Computed values

At the transition-state theory on optB88-vdW//r2SCAN+rVV10 level, the reaction N-H* + Hf(NEtMe)4 → N-Hf(NEtMe)3* + HNEtMe (Hf(NEtMe)4 = tetrakis(ethylmethylamido)hafnium) on NH2-functionalized α-cristobalite SiO2(101) (4.9 groups nm⁻²) (1.63 nm² supercell, gas pressure 10 Pa) (remark: r2SCAN+rVV10 missed its lab check on sticking probabilities; the slab has a lower form; the surface is metastable, as it has a lower form) shows a log10 of the net turnover frequency in s⁻¹ at 150 °C, neglecting competing reactions of 2.9, a log10 of the net turnover frequency in s⁻¹ at 250 °C, neglecting competing reactions of 1.3, a log10 of the net turnover frequency in s⁻¹ at 350 °C, neglecting competing reactions of 0.2 and a log10 of the net turnover frequency in s⁻¹ at 450 °C, neglecting competing reactions of -0.5.
According to transition-state theory on optB88-vdW//r2SCAN+rVV10, the reaction Ru(tmm)(CO)3 → Ru(tmm)(CO)2* + CO* (Ru(tmm)(CO)3 = tricarbonyl(trimethylenemethane)ruthenium) at a full inhibitor layer of benzenethiol (bound by PhSH → C6H5S* + ½ H2; 5.4 per nm²) on clean Cu(111) (1.48 nm² supercell, gas pressure 10 Pa) (remark: not checked against measurements; a surface atom is drawn up, over an unknown barrier; from a constrained structure, not a true saddle; the final products' energy is unknown; with estimated vibrations) has a log10 of the net turnover frequency in s⁻¹ at 150 °C, neglecting competing reactions of -27.5, a log10 of the net turnover frequency in s⁻¹ at 250 °C, neglecting competing reactions of -22.5 and a log10 of the net turnover frequency in s⁻¹ at 350 °C, neglecting competing reactions of -19.0.
According to transition-state theory on optB88-vdW//r2SCAN+rVV10, the reaction MoCl5 → MoCl4* + Cl* at a full inhibitor layer of aniline (bound by aniline + OH* → C6H6N* + H2O; 4.6 per nm²) on (-111) facet of monoclinic HfO2 bearing 2.3 terminal and 2.3 bridging hydroxyl (OH) groups per square nanometer (1.31 nm² supercell, gas pressure 10 Pa) (remark: not checked against measurements; from a constrained structure, not a true saddle; the final products' energy is unknown; with estimated vibrations) has a log10 of the net turnover frequency in s⁻¹ at 250 °C, neglecting competing reactions of -55.2, a log10 of the net turnover frequency in s⁻¹ at 400 °C, neglecting competing reactions of -43.1 and a log10 of the net turnover frequency in s⁻¹ at 550 °C, neglecting competing reactions of -35.3.
At the transition-state theory on r2SCAN+rVV10 level, the reaction C3H4F3S* → C3H3F3 + SH* at a full inhibitor layer of CF3C2H4SH (bound by CF3C2H4SH → C3H4SF3* + ½ H2; 5.7 per nm²) on bare Ru(0001) (1.57 nm² cell) (remark: this method missed its lab check on layers' densities and losses; the loss may only thin the layer; with estimated vibrations) shows a log10 of the net turnover frequency in s⁻¹ at 150 °C, neglecting competing reactions of -9.9, a log10 of the net turnover frequency in s⁻¹ at 250 °C, neglecting competing reactions of -5.5, a log10 of the net turnover frequency in s⁻¹ at 350 °C, neglecting competing reactions of -2.5 and a log10 of the net turnover frequency in s⁻¹ at 450 °C, neglecting competing reactions of -0.3.
According to transition-state theory on r2SCAN+rVV10, the reaction Ru(EtCp)2 → C14H17Ru* + H* (by C-H scission, on the surface's metal atoms; Ru(EtCp)2 = bis(ethylcyclopentadienyl)ruthenium) at a full inhibitor layer of CF3C2H4SH (bound by CF3C2H4SH → C3H4SF3* + ½ H2; 5.6 per nm²) on bare TiN(100) surface (1.78 nm² supercell, gas pressure 10 Pa) (remark: not checked against measurements; from a constrained structure, not a true saddle; the final products' energy is unknown; with estimated vibrations) has a log10 of the net turnover frequency in s⁻¹ at 150 °C, neglecting competing reactions of -69.3, a log10 of the net turnover frequency in s⁻¹ at 250 °C, neglecting competing reactions of -56.3 and a log10 of the net turnover frequency in s⁻¹ at 350 °C, neglecting competing reactions of -47.3.
At the transition-state theory on optB88-vdW//r2SCAN+rVV10 level, the reaction SiH2(NEt2)2 → SiH(NEt2)2* + H* (SiH2(NEt2)2 = bis(diethylamino)silane) at a full inhibitor layer of butanethiol (bound by BuSH → C4H9S* + ½ H2; 6.1 per nm²) on clean W(110) (1.48 nm² supercell, gas pressure 10 Pa) (remark: not checked against measurements; from a constrained structure, not a true saddle; the final products' energy is unknown; the inhibitors move aside, over an unknown barrier; with estimated vibrations) shows a log10 of the net turnover frequency in s⁻¹ at 150 °C, neglecting competing reactions of -107.1, a log10 of the net turnover frequency in s⁻¹ at 250 °C, neglecting competing reactions of -87.3 and a log10 of the net turnover frequency in s⁻¹ at 350 °C, neglecting competing reactions of -73.8.
According to transition-state theory on optB88-vdW//r2SCAN+rVV10, the reaction MoO2Cl2 → MoOCl2* + O* at a full inhibitor layer of pinacolborane (bound by HBpin → BC6H12O2* + ½ H2; 2.6 per nm²) on clean Mo(110) (1.54 nm² supercell, gas pressure 10 Pa) (remark: not checked against measurements; from a constrained structure, not a true saddle; its electronic state is in doubt; other bonds change too; the adsorbed precursor is ionized, so this holds only at about one per cell; the top may be a constrained point on the way into the layer; with estimated vibrations) has a log10 of the net turnover frequency in s⁻¹ at 250 °C, neglecting competing reactions of -8.1, a log10 of the net turnover frequency in s⁻¹ at 400 °C, neglecting competing reactions of -6.5 and a log10 of the net turnover frequency in s⁻¹ at 550 °C, neglecting competing reactions of -5.4.